optB86b-vdW gives Ba2Au3Ga (Pmm2) a density of states within about 0.2 eV of the Fermi level of 0.579 states/eV per atom.

PBEsol+SOC predicts that Ti3In2 (No. 166) has a density of states within about 0.2 eV of the Fermi level of 0.959 states/eV per atom, a largest spin moment on one atom of 0.652 μB and a largest orbital moment on one atom, in size of 0.020 μB.

WC predicts that Ta5Hg (No. 123) has a density of states within about 0.2 eV of the Fermi level of 1.076 states/eV per atom.

DFT (r2SCAN) gives bcc Ru a density of states within about 0.2 eV of the Fermi level of 1.866 states/eV per atom, a mean Fermi velocity of 3.836 10⁵ m/s and an energy relative to the hcp structure of 658.9 meV/atom.

hybrid DFT (HSE06) gives TiCu2Sn (No. 123) (in the unit cell of TiCu2Ge) a density of states within about 0.2 eV of the Fermi level of 0.304 states/eV per atom and a mean Fermi velocity of 5.949 10⁵ m/s.

DFT (LDA) gives NbNiGe (No. 216) (in the unit cell of NbNiSn) a density of states within about 0.2 eV of the Fermi level of 1.176 states/eV per atom, a mean Fermi velocity of 2.538 10⁵ m/s and a largest spin moment on one atom of 0.000 μB.

DFT (r2SCAN) gives La3As2Sb (P-3m1) a density of states within about 0.2 eV of the Fermi level of 0.065 states/eV per atom.

DFT (r2SCAN) gives Si4CGe3 (Amm2) (at 3 GPa) a density of states within about 0.2 eV of the Fermi level of 0.055 states/eV per atom.

TM gives ScPt2In (Fm-3m) a density of states within about 0.2 eV of the Fermi level of 0.442 states/eV per atom and a mean Fermi velocity of 7.434 10⁵ m/s.

hybrid DFT (HSE06) gives ordered Ge0.5Si1.5C3 (No. 8) a density of states within about 0.2 eV of the Fermi level of 0.107 states/eV per atom.

optB88-vdW gives beta-MnB a density of states within about 0.2 eV of the Fermi level of 0.582 states/eV per atom, a spin polarisation near the Fermi level of 34.44 % and a largest spin moment on one atom of 1.899 μB.

DFT (r2SCAN) predicts that L10 MnAl (under uniaxial strain of +0.5% in the [100] direction) has a density of states within about 0.2 eV of the Fermi level of 0.515 states/eV per atom, a mean Fermi velocity of 5.333 10⁵ m/s, a spin polarisation near the Fermi level of -45.28 %, a largest spin moment on one atom of 2.881 μB, an energy relative to the unstrained cell of 0.237 meV/atom and a uniaxial stress, positive in tension of 1.086 GPa. Experiment gives unstrained MnAl (τ, P4/mmm) an ordered moment of 1.94 μB (for Mn).